DFT results

- AuVS2 in R-3m: r2SCAN heat of formation -0.82 eV/atom
- CsTaO2Br2 in P-62m: r²SCAN+rVV10 bulk modulus K 30 GPa
- Mn$_{2}$Fe$_{3}$Co in #99: r2SCAN heat of formation -0.05 eV/atom
- K$_{3}$La$_{2}$Sb$_{3}$ in #63: HSE06 theoretical VBM–CBM gap 0.85 eV
- gadolinium oxybromide in #166: r²SCAN+rVV10 theoretical lowest direct bandgap 3.90 eV
- thallium bismuth selenide in #166: HSE06 theoretical VBM–CBM gap 0.50 eV
- Cu(OH)F in Cc: r2SCAN theoretical density 4.13 g/cm³, cohesive energy of the solid 3.74 eV/atom
- Tl$_{2}$CoPdCl$_{6}$ in #225: r²SCAN+U heat of formation -0.96 eV/atom